When ZrRhAu$_{2}$ (P4/nmm, no. 129) is calculated with r2SCAN, the ⟨ε$_{2}$^inter⟩ (800–2500 nm) is 25.
We ran r2SCAN on AgAsSe$_{2}$ (P4mm, no. 99) and found that its electric field gradient V$_{zz}$ at Ag is -0.93 ×10²¹ V/m², its EFG asymmetry (Ag) is 0.00, its electric field gradient V$_{zz}$ at As is -9.21 ×10²¹ V/m², its EFG asymmetry (As) is 0.00, its unsigned quadrupole coupling constant (QCC) of As is 69.2 MHz and its highest nuclear quadrupole resonance frequency of arsenic is 34.6 MHz.
When LaAg$_{2}$In$_{2}$ (I4/mmm, no. 139) is calculated with r2SCAN, the shortest Ag–Ag bond length is 2.66 Å, the minimum silver–indium bond distance d$_{min}$ is 2.81 Å and the minimum lanthanum–silver bond distance d$_{min}$ is 3.45 Å.
We ran HSE06 on GdMnSbO$_{6}$ (P312, no. 149) and found that its calculated band-gap energy is 4.18 eV.
We ran r2SCAN on LaNi$_{2}$Al (R-3m, no. 166) and found that its ρλ product along the least favorable axis is 17.1 ×10⁻¹⁶ Ω m².
We ran r2SCAN on BaSrPtO$_{4}$ (I4mm, no. 107) and found that its atomic volume is 14.8 Å³/atom.
We ran r2SCAN on HfRhGa$_{4}$ (Cmcm, no. 63) and found that its electric field gradient V$_{zz}$ at Hf is 15.6 ×10²¹ V/m², its EFG asymmetry (Hf) is 0.80, its unsigned quadrupole coupling constant (QCC) of Hf is 1269 MHz, its highest nuclear quadrupole resonance frequency of hafnium is 253 MHz, its electric field gradient V$_{zz}$ at Rh is 5.04 ×10²¹ V/m² and its EFG asymmetry (Rh) is 0.49.
We ran r2SCAN+rVV10 on TlCrSnTe4 (Pm) and found that its maximum sphere-projected spin moment is 3.12 Bohr magnetons.
When RbOs2O6 (Fd-3m) is calculated with r2SCAN, the Os spin moment magnitude (with SOC) is 0.59 Bohr magnetons.
We ran r2SCAN on Pd$_{7}$GaTe$_{2}$ (I4/mmm, no. 139) and found that its ⟨q$_{Bader}$⟩(Pd) is -0.17 e, its ⟨q$_{Bader}$⟩(Ga) is 0.69 e and its ⟨q$_{Bader}$⟩(Te) is 0.23 e.
We ran r2SCAN on LaNiSn3 (I4mm) and found that its formation energy per atom is -0.53 eV atom⁻¹.
We ran r2SCAN on La$_{2}$Y$_{3}$Pt$_{4}$ (P2$_{1}$/c, no. 14) and found that its number of 5d electrons per lanthanum atom in filled states is 2.1, its occupied La 5d band center relative to the Fermi level is -2.54 eV, its number of 4f electrons per lanthanum atom in filled states is 0.2, its occupied La 4f band center relative to the Fermi level is -2.33 eV, its number of 4d electrons per yttrium atom in filled states is 1.9 and its occupied Y 4d band center relative to the Fermi level is -2.67 eV.